[optB86b-vdW on r²SCAN geometries] Ti5Si3 (space group P63/mcm), Ge migration by the vacancy mechanism, starting from Ge on Ti's site and a vacancy of Ti, whose lowest pair has Ge moved to Si's site (remark: not checked against measurements; an upper bound; activation energies built on it missed their lab check): diffusion barrier along [001] = 2.37 eV, upper limit on the migration energy for diffusion in all three dimensions = 2.65 eV